amorphous Si3N4 with surface densities of 4.3 NH2 and 4.3 NH per nm², reaction [C5H7O2]* + HfCpCl3 → Cl* + [C5H7O2]Hf(C5H5)Cl2 (HfCpCl3 = trichloro(cyclopentadienyl)hafnium) at a full inhibitor layer of acetylacetone (enol) (bound by Hacac + NH2* → C5H7O2* + NH3; 3.4 per nm²), less one molecule per cell,, in-plane cell area 1.16 nm², pressure of the gas 10 Pa / transition-state theory on HSE06-D3(BJ)//r2SCAN+rVV10 (remark: not checked against measurements; its edge-sharing tetrahedra may be unusually reactive; one patch of a glass that a learned potential made; the slab has a lower form; with estimated vibrations) / log₁₀ of the net reaction rate per surface site (s⁻¹) at 150 °C, side reactions ignored -20.2 / log₁₀ of the net reaction rate per surface site (s⁻¹) at 250 °C, side reactions ignored -17.1 / log₁₀ of the net reaction rate per surface site (s⁻¹) at 350 °C, side reactions ignored -14.9
bare Cu(111) surface, reaction Ru(EtCp)2 → Ru(EtCp)* + EtCp* (Ru(EtCp)2 = bis(ethylcyclopentadienyl)ruthenium) at a full inhibitor layer of 3-hexyne (bound by hexyne → C6H9* + ½ H2; 2.7 per nm²), in-plane cell area 1.48 nm², pressure of the gas 10 Pa / transition-state theory on rev-vdW-DF2//r2SCAN+rVV10 (remark: not checked against measurements; a surface atom is drawn up, over an unknown barrier; from a constrained structure, not a true saddle; the final products' energy is unknown; with estimated vibrations) / log₁₀ of the net reaction rate per surface site (s⁻¹) at 150 °C, side reactions ignored -37.2 / log₁₀ of the net reaction rate per surface site (s⁻¹) at 250 °C, side reactions ignored -30.2 / log₁₀ of the net reaction rate per surface site (s⁻¹) at 350 °C, side reactions ignored -25.4
bare WC(0001), ending in W, reaction Ru(EtCp)2 → C14H17Ru* + H* (by C-H scission; Ru(EtCp)2 = bis(ethylcyclopentadienyl)ruthenium) at a full inhibitor layer of aniline (bound by aniline → C6H6N* + ½ H2; 3.4 per nm²), in-plane cell area 0.88 nm², pressure of the gas 10 Pa / transition-state theory on rev-vdW-DF2//r2SCAN+rVV10 (remark: not checked against measurements; an unconfirmed saddle; assumes that the H is carried off; crowded by its periodic images; other bonds change too; with estimated vibrations) / log₁₀ of the net reaction rate per surface site (s⁻¹) at 150 °C, side reactions ignored -6.5 / log₁₀ of the net reaction rate per surface site (s⁻¹) at 250 °C, side reactions ignored -5.5 / log₁₀ of the net reaction rate per surface site (s⁻¹) at 350 °C, side reactions ignored -4.7
bare TiN(100) slab, reaction [C2H3O2]* + HfCl4 → Cl* + [C2H3O2]HfCl3* at a full inhibitor layer of acetic acid (bound by AcOH → C2H3O2* + ½ H2; 5.6 per nm²), in-plane cell area 1.78 nm², pressure of the gas 10 Pa / transition-state theory on rev-vdW-DF2//r2SCAN+rVV10 (remark: not checked against measurements; from a constrained structure, not a true saddle; in the adsorbed product the ligand only bridges to the surface; other bonds change too; with estimated vibrations) / log₁₀ of the net reaction rate per surface site (s⁻¹) at 150 °C, side reactions ignored -15.8 / log₁₀ of the net reaction rate per surface site (s⁻¹) at 250 °C, side reactions ignored -13.0 / log₁₀ of the net reaction rate per surface site (s⁻¹) at 350 °C, side reactions ignored -11.1
amorphous SiO2 with 4.1 OH per nm², reaction O-H* + Ru(EtCp)(dmpd) → O-Ru(EtCp)* + Hdmpd (Ru(EtCp)(dmpd) = (2,4-dimethylpentadienyl)(ethylcyclopentadienyl)ruthenium), 1.45 nm² cell, gas at 10 Pa / transition-state theory on rev-vdW-DF2//r2SCAN+rVV10 (remark: this method missed its lab check on sticking probabilities; an approximate top, which may be no true saddle; one patch of a glass that a learned potential made; the product can fall back, so it assumes a further step that takes 1 s; the slab has a lower form) / log₁₀ of the net reaction rate per surface site (s⁻¹) at 150 °C, side reactions ignored -5.4 / log₁₀ of the net reaction rate per surface site (s⁻¹) at 250 °C, side reactions ignored -3.9 / log₁₀ of the net reaction rate per surface site (s⁻¹) at 350 °C, side reactions ignored -2.5 / log₁₀ of the net reaction rate per surface site (s⁻¹) at 450 °C, side reactions ignored -1.4
amorphous WO3 slab with a surface OH density of 4.1 per nm², modeling the native oxide on tungsten, reaction Hf(OiPr)4 → Hf(OiPr)3* + OiPr* (Hf(OiPr)4 = tetraisopropoxohafnium), in-plane cell area 1.46 nm², pressure of the gas 10 Pa / transition-state theory on ωB97M-V//r2SCAN+rVV10 (remark: r2SCAN+rVV10 missed its lab check on sticking probabilities; one patch of a glass that a learned potential made; the product can fall back, so it assumes a further step that takes 1 s; with estimated vibrations) / log₁₀ of the net reaction rate per surface site (s⁻¹) at 150 °C, side reactions ignored -11.5 / log₁₀ of the net reaction rate per surface site (s⁻¹) at 250 °C, side reactions ignored -9.3 / log₁₀ of the net reaction rate per surface site (s⁻¹) at 350 °C, side reactions ignored -8.3 / log₁₀ of the net reaction rate per surface site (s⁻¹) at 450 °C, side reactions ignored -9.6
AlN(0001) with a mixed 3:1 NH2:NH3 termination, one group on every top Al atom, reaction N-H* + MoCl5 → N-MoCl4* + HCl, in-plane cell area 1.00 nm², pressure of the gas 10 Pa / transition-state theory on HSE06-D3(BJ)//r2SCAN+rVV10 (remark: r2SCAN+rVV10 missed its lab check on sticking probabilities; a lower path may exist; a proton moves first, over the path's highest saddle; includes a surface proton's move; other bonds change too; the polar slab has an unscreened field) / log₁₀ of the net reaction rate per surface site (s⁻¹) at 150 °C, side reactions ignored 2.1 / log₁₀ of the net reaction rate per surface site (s⁻¹) at 250 °C, side reactions ignored 1.5 / log₁₀ of the net reaction rate per surface site (s⁻¹) at 350 °C, side reactions ignored 1.1 / log₁₀ of the net reaction rate per surface site (s⁻¹) at 450 °C, side reactions ignored 0.8
bare Ru(0001), reaction Ru(C6H6)(chd) → Ru(chd)* + C6H6* (Ru(C6H6)(chd) = (benzene)(1,3-cyclohexadiene)ruthenium) at a full inhibitor layer of acetylacetone (enol) (bound by Hacac → C5H7O2* + ½ H2; 2.5 per nm²), 1.57 nm² cell, gas at 10 Pa / transition-state theory on optB88-vdW//r2SCAN+rVV10 (remark: not checked against measurements; an upper limit; from a constrained structure, not a true saddle; the final products' energy is unknown; the inhibitors move aside, over an unknown barrier; the true top may be higher; with estimated vibrations) / log₁₀ of the net reaction rate per surface site (s⁻¹) at 150 °C, side reactions ignored -18.7 / log₁₀ of the net reaction rate per surface site (s⁻¹) at 250 °C, side reactions ignored -15.5 / log₁₀ of the net reaction rate per surface site (s⁻¹) at 350 °C, side reactions ignored -13.3
a-Al2O3 (7.2 OH/nm²), reaction O-H* + SiMe3(NEt2) → O-SiMe3* + HNEt2 (SiMe3(NEt2) = (diethylamino)trimethylsilane), in-plane cell area 1.11 nm², pressure of the gas 10 Pa / transition-state theory on HSE06-D3(BJ)//r2SCAN+rVV10 (remark: r2SCAN+rVV10 missed its lab check on sticking probabilities; one patch of a glass that a learned potential made; the slab has a lower form) / log₁₀ of the net reaction rate per surface site (s⁻¹) at 150 °C, side reactions ignored -3.1 / log₁₀ of the net reaction rate per surface site (s⁻¹) at 250 °C, side reactions ignored -3.2 / log₁₀ of the net reaction rate per surface site (s⁻¹) at 350 °C, side reactions ignored -3.3 / log₁₀ of the net reaction rate per surface site (s⁻¹) at 450 °C, side reactions ignored -3.3
bare Mo(110) surface, reaction Mo-[C3H7Si]* + MoO2Cl2 → Mo-MoOCl2(O[C3H7Si])* at a full inhibitor layer of trichloro(propyl)silane (bound by Si(nPr)Cl3 → SiC3H7* + 3 Cl*; 2.0 per nm²), in-plane cell area 1.54 nm², pressure of the gas 10 Pa / transition-state theory on optB88-vdW//r2SCAN+rVV10 (remark: not checked against measurements; from a constrained structure, not a true saddle; the product can fall back, so it assumes a further step that takes 1 s; the top may be a constrained point on the way into the layer; with estimated vibrations) / log₁₀ of the net reaction rate per surface site (s⁻¹) at 250 °C, side reactions ignored -2.5 / log₁₀ of the net reaction rate per surface site (s⁻¹) at 400 °C, side reactions ignored -5.2 / log₁₀ of the net reaction rate per surface site (s⁻¹) at 550 °C, side reactions ignored -6.8
bare W(110) surface, reaction Mo(NMe2)4 → Mo(NMe2)3* + NMe2* (Mo(NMe2)4 = tetrakis(dimethylamido)molybdenum), in-plane cell area 1.13 nm², pressure of the gas 10 Pa / transition-state theory on r2SCAN+rVV10 (remark: this method missed its lab check on sticking probabilities; a higher saddle may lie on the way; a lower, reacted state exists; other bonds change too; the adsorbed molecule has a nearly broken bond) / log₁₀ of the net reaction rate per surface site (s⁻¹) at 150 °C, side reactions ignored 4.2 / log₁₀ of the net reaction rate per surface site (s⁻¹) at 250 °C, side reactions ignored 4.1 / log₁₀ of the net reaction rate per surface site (s⁻¹) at 350 °C, side reactions ignored 4.1 / log₁₀ of the net reaction rate per surface site (s⁻¹) at 450 °C, side reactions ignored 4.1
a-HfO2 (6.7 OH/nm²), reaction O-H* + SiMe2(nBu)(NMe2) → O-SiMe2(nBu)* + HNMe2 (SiMe2(nBu)(NMe2) = butyl(dimethylamino)dimethylsilane), in-plane cell area 1.19 nm², pressure of the gas 10 Pa / transition-state theory on ωB97M-V//r2SCAN+rVV10 (remark: r2SCAN+rVV10 missed its lab check on sticking probabilities; crowded by its periodic images; one patch of a glass that a learned potential made) / log₁₀ of the net reaction rate per surface site (s⁻¹) at 150 °C, side reactions ignored -3.4 / log₁₀ of the net reaction rate per surface site (s⁻¹) at 250 °C, side reactions ignored -2.4 / log₁₀ of the net reaction rate per surface site (s⁻¹) at 350 °C, side reactions ignored -2.7 / log₁₀ of the net reaction rate per surface site (s⁻¹) at 450 °C, side reactions ignored -2.9